Computed values

Mo-site Cu in free-standing 2H-MoTe2 single layer | dielectric-dependent range-separated hybrid r2SCAN (remark: such values missed their lab check) | (+1/+2) level relative to the valence band maximum -0.14 eV | (+1/+2) level's depth below the conduction band minimum 2.05 eV | position of the +2/+1 defect transition level relative to E_vac -5.54 eV | (0/+1) level relative to the valence band maximum 0.56 eV | (0/+1) level's depth below the conduction band minimum 1.34 eV | position of the +1/0 defect transition level relative to E_vac -4.84 eV
tetragonal perovskite TiPbO3, interstitial tungsten | G₀W₀@r2SCAN + r2SCAN relaxation energies (remark: a lower state may be missing; spin-orbit coupling matters here, and is left out; less sure for a partly filled d or f shell; an unsure finite-size correction; the host's gap is unsure; the guest may have taken a host atom's site; not converged with the cell's size; not checked against measurements) | (+5/+6) level relative to the valence band maximum 2.16 eV
GaInZnO4 (R3m), hafnium at the gallium position | HSE06 + a hydrogenic model with r2SCAN's band mass (remark: spin-orbit coupling matters here, and is left out; less sure for a partly filled d or f shell; the host's gap may be too narrow; this method missed its lab check) | (0/+1) level relative to the valence band maximum 3.01 eV | (0/+1) level's depth below the conduction band minimum 0.03 eV
rhombohedral Bi2Te3 (R-3m), interstitial C | r2SCAN+rVV10 with HSE06 band edges (remark: a lower state may be missing; spin-orbit coupling matters here, and is left out; a charge may not be stable; this method missed its lab check) | (+3/+4) level relative to the valence band maximum 0.12 eV | (+3/+4) level's depth below the conduction band minimum 0.73 eV | (+2/+3) level relative to the valence band maximum 0.15 eV | (+2/+3) level's depth below the conduction band minimum 0.69 eV
V_W vacancy in freestanding 1L-WSe2 (2H phase) at biaxial strain ε = +4% (tensile) | dielectric-dependent range-separated hybrid r2SCAN (remark: such values missed their lab check) | (0/+1) level relative to the valence band maximum 0.22 eV | (0/+1) level's depth below the conduction band minimum 1.74 eV | position of the +1/0 defect transition level relative to E_vac -5.63 eV | (-1/0) level relative to the valence band maximum 1.22 eV | (-1/0) level's depth below the conduction band minimum 0.74 eV | position of the 0/-1 defect transition level relative to E_vac -4.63 eV
ζ-Nb2O5, interstitial molybdenum | HSE06 (remark: a lower state may be missing; the guest may have taken a host atom's site; less sure for a partly filled d or f shell; an unsure finite-size correction; the host's gap is unsure; this method missed its lab check) | (+5/+6) level relative to the valence band maximum 1.79 eV | (+5/+6) level's depth below the conduction band minimum 2.38 eV
zinc-blende AlAs (F-43m), C on As's site next to a vacancy of As, in its lowest form at each charge | HSE06 (remark: the pair may not be bound; not checked against measurements) | (-2/0) level relative to the valence band maximum 1.69 eV | rate of change with pressure of E_T − E_V for the (0/-2) level -30 meV/GPa | ∂(E_CBM − ε(0/-2))/∂P 9 meV/GPa
Ag on B's site in free-standing monolayer h-BN | r2SCAN+rVV10 (remark: the carrier is lower when delocalised; such values missed their lab check) | (0/+1) level relative to the valence band maximum -0.68 eV | position of the +1/0 defect transition level relative to E_vac -6.72 eV